{"compound": "ordered Ba2Sb0.5P0.5", "space_group": "Cmcm", "method": "DFT (PBEsol)", "remark": "doubtful: the cell and its end members may not have kept one structure", "alloy formation enthalpy from the I4/mmm parent compounds Ba2Sb and Ba2P [meV/atom]": 27.06}
{"compound": "ordered Ba2Sb0.25P0.75", "space_group": "Amm2", "method": "PET-MAD-S 1.6 (machine-learned potential)", "remark": "doubtful: the cell and its end members may not have kept one structure", "alloy formation enthalpy from the I4/mmm parent compounds Ba2Sb and Ba2P [meV/atom]": 15.95}